DFT results

At the r²SCAN level, Ca on Al's site next to a vacancy of Al in wurtzite AlN (P63mc) (net spin 1 μB at charge +1 and 0 μB at charge 0) (remark: the same atoms are lower as another defect) shows a mass-weighted lattice relaxation ΔQ between the +1 and 0 charge states of 1.17 amu^½ Å and a largest shift in atomic position between the relaxed +1 and 0 charge states of 0.11 Å.
At the r2SCAN+rVV10 level, a free-standing (-111) slab of monoclinic (P21/c) Hf₀.₅Zr₀.₅O₂ with 6 cation layers (Hf and Zr in alternate planes, with 2 H2O taken up on each face, doped with 2 Y for Hf and 1 O vacancy per 44 Å² cell, dopants in the second cation layer at the face with the higher vacuum level before doping) (remark: not checked against measurements) shows an avg. effective CN of Y of 6.9, an average Y–ligand distance in the first coordination shell of 2.308 Å, a mean Bader charge q_B of yttrium of 2.25 e, a nearest-neighbor Y–Y distance of 3.67 Å, a d_min(Y–V_O) of 3.48 Å and an average change in bond vectors far from the dopants of 0.07 Å.
At the rev-vdW-DF2 level, the band of the symmetric C-H stretch of CH3 bonded to Si (2 modes per cell) at the reacting site after the step SiMe3* → SiMe2* + Me* (earlier: SiMe3(NMe2) dissociates at its bond to NMe2) on clean Al(111) surface (A_cell = 1.1 nm²) (remark: not checked against measurements; the product may have lower forms) shows an infrared intensity I_⊥ (per cell, field perpendicular to the surface plane) of 15 km/mol.
At the ωB97M-V//r2SCAN+rVV10 level, the reaction O-H* + Hf(NEtMe)4 → O-Hf(NEtMe)3* + HNEtMe (first ligand exchange) on chlorinated α-Al₂O₃(0001) with surface densities of 5.1 nm⁻² terminal Cl and 5.1 nm⁻² bridging OH (lateral cell area of 1.37 nm²) (remark: r2SCAN+rVV10 missed its lab check on barriers; other bonds change too) shows a ΔE‡ (from an intermediate) of 1.90 eV, an apparent activation energy (TS relative to the separated reactants) of 0.44 eV and an E_a,rev (from an intermediate) of 2.90 eV.
According to transition-state theory on PBEsol with r2SCAN+rVV10's prefactor, an adsorbed Mn monomer on compressively strained Ir(111) (3%, biaxial) (remark: not checked against measurements) has a k_hop per path along the easiest direction (T = 25 °C) of 3.1e+09 s⁻¹, a k_hop per path along the easiest direction (T = 100 °C) of 1.2e+10 s⁻¹ and a k_hop per path along the easiest direction (T = 250 °C) of 5.3e+10 s⁻¹.
According to r²SCAN, substitutional N on the O site in amorphous In-Zn-O (In:Zn = 1:2) (substituting an O whose pristine bonds were Zn 1.94 Å, In 2.17 Å, In 2.17 Å, Zn 2.32 Å, E_F = E_CBM, chemical potentials from ½N₂ and ½O₂) (remark: a learned potential made the glass; not checked against measurements, and a related check on crystals missed; a single hole may be bound too weakly; one site in one model) has a charged-state formation energy (q = 0) of 4.61 eV.
According to LAK on r2SCAN geometries, a Ga atom (bonded to 5 O; 2.69 Å from the defect) at an O vacancy (charge +2; the missing O was bonded to 2 Ga; nearest metals Ga at 2.2 Å, Ga at 2.7 Å, Ga at 2.9 Å, In at 3.4 Å and In at 3.5 Å) in a-In-Ga-O (cation ratio In:Ga = 1:2) (remark: such values missed their lab check; a learned potential made the glass) has a C_Q (e²qQ/h) of ⁷¹Ga of 19.6 MHz.
At the HSE06 level, a Ge3≡Ge• dangling bond near the SiO₂/Ge(001) interface (in the germanium, 0.7 Å away from interface 1) (remark: one site in one model; one charge is only metastable; this method failed its lab check on Si and SiC) shows an energy from the +1/0 defect level up to the conduction band minimum of germanium of 1.09 eV, a +1/0 trap level above the valence band edge of amorphous SiO₂ of 2.96 eV, an energy from the +1/0 transition level up to the amorphous SiO₂ CBM of 4.52 eV and an energy from the 0/-1 defect level up to the conduction band minimum of germanium of 0.71 eV.
According to HSE06 on r2SCAN geometries, an In atom (bonded to 6 O; 3.69 Å from the defect) at an O vacancy holding one H (charge +1; as H on metal; the missing O was bonded to 1 In, 2 Ga and 1 Zn; nearest metals Ga at 1.9 Å, In at 2.4 Å, Zn at 2.5 Å, Ga at 2.6 Å and Ga at 3.5 Å) in amorphous InGaZnO_x (In/Ga/Zn molar ratio 3/2/1) (remark: such values missed their lab check, which had only other elements; a learned potential made the glass) has a C_Q (e²qQ/h) of ¹¹⁵In of -107 MHz.
At the r2SCAN+rVV10 level, a shorted capacitor of polar (Pca21) Hf0.5Zr0.5O2 (001) on Ti-ended TiN(111) and under Mo(110) (8 cation planes thick, ordered alloy, rock-salt TiN and bcc Mo strained to fit the film, abrupt single-domain model, polarization counted from cubic fluorite, polarized away from the top interface, planes counted from the interface that the polarization points away from) (remark: not checked against measurements; the film became distorted at an interface) shows a g(E_F) for cation layer 1 of 0.11 per eV per cation, a g(E_F) for cation layer 2 of 0.0074 per eV per cation, a g(E_F) for cation layer 3 of 0.00043 per eV per cation, a g(E_F) for cation layer 4 of 8.5e-05 per eV per cation, a g(E_F) for cation layer 5 of 0.00051 per eV per cation and a g(E_F) for cation layer 6 of 0.0080 per eV per cation.
According to DD-RSH-CAM, interstitial boron in ordered Ga₀.₂₅Al₀.₇₅P (P-43m) (alloy with ordered site occupancies) (remark: a lower state may be missing; this method missed its lab check) has a maximum stable charge state, q_max of 3 e and a lowest stable defect charge state of -1 e.
According to r2SCAN+rVV10, wurtzite AlN with Ca on 25% of the cation sites and Sn on 25% of the cation sites (stress-free, one quasi-random Al24Ca12Sn12N48 cell) has an average Z*_Born(Al) for directions perpendicular to c of 2.60 e, a mean c-axis Born effective charge of Al of 2.70 e, an average Z*_Born(Ca) for directions perpendicular to c of 2.13 e, a mean c-axis Born effective charge of Ca of 2.20 e, an average Z*_Born(Sn) for directions perpendicular to c of 3.24 e and a mean c-axis Born effective charge of Sn of 3.40 e.
At the RPBE level, a single Sb adatom at an A step (with a square microfacet) of Ni(111) shows an E(step foot) − E(terrace) of -0.778 eV.
According to RPBE//rev-vdW-DF2, the reaction SiH2OC(CH3)(CHC(CH3)(O))* → SiHOC(CH3)(CHC(CH3)(O))* + H* on Pt(111) (remark: the saddle is mainly another motion than the bond's breaking) has an E_a from the adsorbed reactant of 0.13 eV.
At the rev-vdW-DF2 level, CHCHN* on NiSi(010) (Ni/Si termination, cell with b < a < c) shows a shortest interfacial C–Si bond, adsorbate C to surface Si of 1.89 Å, a shortest interfacial C–Ni bond, adsorbate C to surface Ni of 2.16 Å, a shortest interfacial N–Si bond, adsorbate N to surface Si of 1.80 Å, a C–H bond length in the adsorbate of 1.10 Å, a r(C–C) within the adsorbate of 1.41 Å and a C–N bond length in the adsorbate of 1.38 Å.
At the transition-state theory on rev-vdW-DF2//r2SCAN+rVV10 level, the ligand transfer F* + In(CH3)3 → CH3* + InF(CH3)2, which hands CH3 to a top Zr atom (originally bonded to 6 F) on β-ZrF₄ (100) surface (A = 1.54 nm² per surface cell) (remark: r2SCAN+rVV10 missed its lab check on barriers; a lower path may exist; the products lie above the transition state) shows a log10 of the rate of passing over the activation barrier in s⁻¹ per available site, gas reactant at 1 Torr, 150 °C of 3.9, a log10 of the rate of passing over the activation barrier in s⁻¹ per available site, gas reactant at 1 Torr, 250 °C of 2.8, a log10 of the rate of passing over the activation barrier in s⁻¹ per available site, gas reactant at 1 Torr, 350 °C of 2.1, a log10 of the rate coefficient in s⁻¹ for crossing the activation barrier from the adsorbed state, 150 °C of 8.3, a log10 of the rate coefficient in s⁻¹ for crossing the activation barrier from the adsorbed state, 250 °C of 9.0 and a log10 of the rate coefficient in s⁻¹ for crossing the activation barrier from the adsorbed state, 350 °C of 9.4.
At the RPBE//rev-vdW-DF2 level, CH₃CH(CH₃)OH* → CH₃C(CH₃)OH* + H* on Ru(0001) at a p-cymene precoverage of 0.6 nm⁻² (1.59 nm² cell, cymene: p-cymene) (remark: the clean surface's cell may differ in width) shows a ΔΔE_TS (covered − clean, each vs. gas phase) of 0.15 eV.
At the HSE06 level, interstitial manganese in tetragonal TiPbO₃ shows a distance between Mn and its nearest neighbor O in the +3 charge state of 1.85 Å, a distance between Mn and its nearest neighbor O in the +2 charge state of 1.87 Å and a distance between Mn and its nearest neighbor O in the +1 charge state of 1.87 Å.
At the HSE06-D3(BJ)//r2SCAN+rVV10 with a ωB97M-V cluster correction level, the etch step H(g) → H (on its neighbour Si), with the surface's Ge-Si parted (the first reaction of H• near the Ge-Si back bond of (*Si)2GeF2; once the site has reacted with 1 F2) on (100)-(2×1) Si₀.₅Ge₀.₅ with one F on each dimer atom (near the site: one Si atom starts bonded to Si at 2.35, Ge at 2.39, Ge at 2.39, Ge at 2.40 Å, 1.22 nm² cell) (remark: not checked against measurements; one random arrangement of the alloy) shows an energy of the product relative to the separated reactants of -0.96 eV.
At the HISS level, a V_O–2F complex near the HfO₂/GaN(0001) interface (interface 1 between GaN (Ga face, (0001)) and amorphous HfO₂, 0.8 Å into the HfO₂) (remark: one site in one model; includes a wider rearrangement of the stack; not checked against measurements) shows an E_b relative to 2 free F atoms (positive if bound), at fixed charge q = 0 of 10.96 eV and an E_b(2 F), free-atom reference, positive if bound, E_F at E_C(GaN) of 10.96 eV.
According to HSE06 on r2SCAN geometries, a Zn atom (bonded to 4 O; 2.75 Å from the defect) at an O vacancy holding one H (charge -1; as H on metal; the missing O was bonded to 3 In and 1 Zn; nearest metals In at 1.6 Å, In at 2.0 Å, Zn at 2.3 Å, In at 2.7 Å and In at 3.6 Å) in a-In-Zn-O (cation ratio In:Zn = 1:3) (remark: such values missed their lab check; a learned potential made the glass; it may ionize in a larger cell; metals trap two of the electrons, and in HSE06 such forms are almost never as stable as charge +1) has a zinc-67 quadrupolar coupling C_Q of 32.2 MHz.
At the rev-vdW-DF2 level, the band of the bend of GeH bonded to three Ge (2 modes per cell) beside the reacting site before the step SiH3CH3(g) → SiH2CH3* + H* (at two bonded surface atoms (bare Ge and bare Ge)) on otherwise H-covered Ge(110) (1.4 nm² cell) (remark: not checked against measurements) shows an infrared intensity I_⊥ (per cell, field perpendicular to the surface plane) of 1.6 km/mol.
At the r2SCAN-D4//ωB97X-D3(BJ) level, neutral pyridine loss from gaseous LaCl₃(py) upon electron attachment to give LaCl₃⁻ (py: pyridine) (remark: not checked against measurements) shows a reaction threshold energy from thermochemistry at 0 K of -0.15 eV.
At the r²SCAN level, an In atom (bonded to 5 O; 2.57 Å from the defect) at an O vacancy holding two H (charge +2; as one H on metal and a hydroxyl; the missing O was bonded to 3 In and 1 Zn; nearest metals Zn at 1.9 Å, In at 2.1 Å, In at 2.2 Å, Ga at 3.7 Å and In at 3.8 Å) in amorphous InGaZnO_x (In/Ga/Zn molar ratio 2/1/2) (remark: such values missed their lab check, which had only other elements; a learned potential made the glass) shows a C_Q (e²qQ/h) of ¹¹⁵In of -192 MHz and an EFG tensor asymmetry of 0.40.
At the HSE06 level, a tin–calcium defect pair (Sn_Ga–Ca_Ga) in monoclinic Ga₂O₃ (charge +1, spin 1/2, on the Ga site with 6 O at a mean 2.00 Å and the Ga site with 6 O at a mean 2.00 Å, about C1 symmetry, nucleus: Sn with 6 O at 2.02 to 2.10 Å, part of the defect, 5.03 Å from the atom with the most spin) shows a spin-up minus spin-down electron count in the atom's Voronoi cell of 0.000 electrons.
At the B3LYP-D4/C-PCM level, the intermediate in the aqueous cleavage of the Si-O bond of SiH(CH3)2-OSiH3 (a cluster model of a silylated oxide or low-k film) by HF (3 further explicit waters, etchant at 1 mol/L, associative path; at this point: adduct) shows a Si–O(leaving group) distance of 1.847 Å, a Si–F distance to the incoming group of 1.906 Å and a ∠(new ligand–central atom–leaving group) of 169 deg.
At the HISS + transition-state theory with a kT/h prefactor level, an O vacancy near the interface of SiO₂ on both polar faces of 4H-SiC (5.6 Å into the amorphous SiO2 from interface 2, the C face, (000-1), of 4H-SiC against SiO2, total charge 0, reaction: Si-Si + H2 → Si-H + H-Si) (remark: one path at one site in one model; not checked against measurements) shows a log10 k_f (k_f in s⁻¹, ZPE-corrected) at 125 °C of -20.8, a log10 k_f (k_f in s⁻¹, ZPE-corrected) at 400 °C of -6.8, a zero-point-corrected log10 of the reverse reaction rate in s⁻¹ at 125 °C of -26.8 and a zero-point-corrected log10 of the reverse reaction rate in s⁻¹ at 400 °C of -10.4.
According to ωB97X-D3(BJ), gaseous Zr(CH3N(CH3)NH)F3 has a μ of 5.10 D.
According to TASK, near-interfacial oxygen vacancy in the HfSiO₄/Si(001) system (0.7 Å into a-HfSiO₄ from interface 2 (lower Si(001)/a-HfSiO₄ interface), site bonded to 2 Hf and 1 Si) (remark: one site in one model; one charge is only metastable; not converged with the cell's size; a lower structure may be missing; the same calculation in HSE06 missed its lab check) has a Fermi energy relative to the Si VBM at which charge states +2 and +1 are equally stable of -0.13 eV and a Fermi energy relative to the Si VBM at which charge states +2 and 0 are equally stable of -0.27 eV.
At the rev-vdW-DF2 level, the band of the Ga-O stretch of O bonded to Ga and W (one mode per cell) at the reacting site before the step O-H* + O-WF5* → (O)2WF4* + HF (earlier: WF6 binds at O-H and loses F as HF) on amorphous InGaZnO₄ with 6.9 OH/nm² (A_cell = 1.2 nm²) (remark: not checked against measurements; one small patch, and a learned potential made the glass; less sure, as it couples to atoms that were held) shows an infrared intensity I_⊥ (per cell, field perpendicular to the surface plane) of 10 km/mol.
According to transition-state theory with Eckart tunneling on r2SCAN-D4//ωB97X-D3(BJ), the gas-phase abstraction Pt(CH3)3Cp + O → Pt(CH2)(CH3)2Cp + OH (remark: not checked against measurements) has a log10 of the high-pressure-limit rate constant (cm³ molecule⁻¹ s⁻¹) at 100 °C of -9.2, a log10 of the high-pressure-limit rate constant (cm³ molecule⁻¹ s⁻¹) at 200 °C of -9.2, a log10 of the high-pressure-limit rate constant (cm³ molecule⁻¹ s⁻¹) at 300 °C of -9.2 and a log10 of the high-pressure-limit rate constant (cm³ molecule⁻¹ s⁻¹) at 400 °C of -9.4.
At the r²SCAN level, MgZnO2 (Pmc21) with Ga on 6.25% of the Mg sites (1.3×10²¹ cm⁻³) (ordered alloy, periodic array of neutral dopants, at the undoped r2SCAN lattice, no spin-orbit coupling) (remark: not checked against measurements) shows a penetration of the Fermi level into the conduction band of 1.082 eV.